Within HSE06 on r2SCAN geometries, an O atom (bonded to 3 In and 1 Ga; 2.55 Å from the defect) at interstitial H (charge -1; as a hydroxyl; nearest metals Zn at 2.3 Å, In at 2.5 Å, In at 2.6 Å, In at 2.7 Å and In at 2.9 Å) in InGaZnO$_{4}$ quenched into the amorphous state at 270 K ps⁻¹ (remark: such values missed their lab check; a learned potential made the glass; metals trap two of the electrons, and in HSE06 such forms are almost never as stable as charge +1) is found to have a nuclear quadrupole coupling constant C_Q of ¹⁷O of 3.90 MHz.
An O atom (bonded to 2 In, 1 Ga and 1 Zn; 3.56 Å from the defect) at interstitial H (charge +1; as a hydroxyl; nearest metals Zn at 2.6 Å, Ga at 2.7 Å, Zn at 2.8 Å, Zn at 2.8 Å and In at 2.9 Å) in non-crystalline In–Ga–Zn oxide with [In]:[Ga]:[Zn] = 5:1:6 was studied in LAK on r2SCAN geometries (remark: such values missed their lab check; a learned potential made the glass), where its nuclear quadrupole coupling constant C_Q of ¹⁷O equals 1.53 MHz.
An O atom (bonded to 1 In and 3 Zn; 3.73 Å from the defect) at an O vacancy (charge 0; the missing O was bonded to 1 In and 3 Zn; nearest metals In at 1.6 Å, Zn at 1.8 Å, Zn at 2.3 Å, Zn at 2.4 Å and Ga at 3.6 Å) in non-crystalline In–Ga–Zn oxide with [In]:[Ga]:[Zn] = 1:1:2 was studied in HSE06 on r2SCAN geometries (remark: such values missed their lab check; a learned potential made the glass), where its nuclear quadrupole coupling constant C_Q of ¹⁷O equals 3.07 MHz.
Within HSE06 on r2SCAN geometries, an O atom (bonded to 3 In and 1 Ga; to 2 In and 1 Ga without the defect; 3.63 Å from the defect) at interstitial H (charge +1; as a hydroxyl; nearest metals In at 2.5 Å, In at 2.7 Å, In at 2.7 Å, In at 2.9 Å and In at 3.0 Å) in amorphous In-Ga oxide (In:Ga = 3:1) (remark: such values missed their lab check; a learned potential made the glass; includes a lasting rearrangement of the glass) is found to have a nuclear quadrupole coupling constant C_Q of ¹⁷O of 4.32 MHz.
Within HSE06 on r2SCAN geometries, an O atom (bonded to 1 In, 2 Ga and 1 Zn at 1.91 to 2.14 Å) in non-crystalline In–Ga–Zn oxide with [In]:[Ga]:[Zn] = 1:2:1 (melt-quench model no. 4, without defects) (remark: such values missed their lab check; a learned potential made the glass) is found to have a nuclear quadrupole coupling constant C_Q of ¹⁷O of -2.77 MHz.
Within r2SCAN with semicore states, an O atom (bonded to 2 In, 1 Ga and 1 Zn at 1.85 to 2.38 Å) in non-crystalline In–Ga–Zn oxide with [In]:[Ga]:[Zn] = 2:1:1 (melt-quench model no. 1, without defects) (remark: such values missed their lab check; a learned potential made the glass) is found to have a nuclear quadrupole coupling constant C_Q of ¹⁷O of 3.24 MHz.
An O atom (bonded to 2 In, 1 Ga and 1 Zn at 1.87 to 2.30 Å) in non-crystalline In–Ga–Zn oxide with [In]:[Ga]:[Zn] = 4:2:3 (melt-quench model no. 6, without defects) was studied in DFT-r2SCAN (remark: such values missed their lab check; a learned potential made the glass), where its nuclear quadrupole coupling constant C_Q of ¹⁷O equals -2.00 MHz and its quadrupole asymmetry parameter η equals 0.62.
Within HSE06 on r2SCAN geometries, an O atom (bonded to 3 In at 2.09 to 2.21 Å) in non-crystalline In–Ga–Zn oxide with [In]:[Ga]:[Zn] = 3:1:1 (melt-quench model no. 4, without defects) (remark: such values missed their lab check; a learned potential made the glass; the sign means little, as η is near 1) is found to have a nuclear quadrupole coupling constant C_Q of ¹⁷O of -1.72 MHz.
Within HSE06 on r2SCAN geometries, an O atom (bonded to 3 Ga; 4.00 Å from the defect) at interstitial H (charge -1; as H on metal; nearest metals Ga at 1.6 Å, Ga at 2.4 Å, Ga at 2.6 Å, Ga at 2.9 Å and Ga at 2.9 Å) in amorphous Ga$_{2}$O$_{3}$ (remark: such values missed their lab check; a learned potential made the glass; the structure isn't a minimum in HSE06; usually not the lowest form at this charge) is found to have a nuclear quadrupole coupling constant C_Q of ¹⁷O of 6.30 MHz.
An O atom (neighbours Ga at 1.85 Å (which has 4 O), In at 2.09 Å (5 O), In at 2.17 Å (5 O); 2.74 Å from the defect) at an O vacancy holding one H (charge -1; as H on metal; the missing O was bonded to 2 In, 1 Ga and 1 Zn; nearest metals In at 1.5 Å, In at 1.8 Å, In at 2.6 Å, In at 2.8 Å and Ga at 3.4 Å) in non-crystalline In–Ga–Zn oxide with [In]:[Ga]:[Zn] = 2:3:1 was studied in LAK on r2SCAN geometries (remark: such values missed their lab check; a learned potential made the glass; metals trap two of the electrons, and in HSE06 such forms are almost never as stable as charge +1), where its nuclear quadrupole coupling constant C_Q of ¹⁷O equals 5.41 MHz and its quadrupole asymmetry parameter η equals 0.28.
Within LAK on r2SCAN geometries, an O atom (bonded to 2 Ga and 2 Zn; 3.30 Å from the defect) at an O vacancy holding two H (charge 0; as two H on metals; the missing O was bonded to 2 In and 1 Ga; nearest metals In at 1.8 Å, Ga at 1.8 Å, In at 2.3 Å, Ga at 3.1 Å and Ga at 3.2 Å) in non-crystalline In–Ga–Zn oxide with [In]:[Ga]:[Zn] = 1:3:2 (remark: such values missed their lab check; a learned potential made the glass) is found to have a nuclear quadrupole coupling constant C_Q of ¹⁷O of -2.06 MHz.
An O atom (bonded to 4 In at 2.20 to 2.30 Å) in amorphous In$_{2}$O$_{3}$ (melt-quench model no. 3, without defects) was studied in DFT-r2SCAN (remark: such values missed their lab check; a learned potential made the glass), where its nuclear quadrupole coupling constant C_Q of ¹⁷O equals 3.47 MHz and its quadrupole asymmetry parameter η equals 0.31.